Calculated properties

PoSe₄Te (P2/m, monoclinic), +5.4% shear strain between [100] and [010] / BEEF-vdW / theoretical E_gap 0.28 eV
Y4PAsBi2 (P2/m), on the lattice of Sc4PAsBi2 / rev-vdW-DF2 / theoretical E_gap 0.00 eV
In₂Na₂Se₃Te (C2, monoclinic) / HSE06 / theoretical E_gap 2.29 eV
Ir₂NiTi₃Zn₃ (P-62m, hexagonal), on the lattice of Ti3Ir2NiAl3 / HSE06 / theoretical E_gap 0.00 eV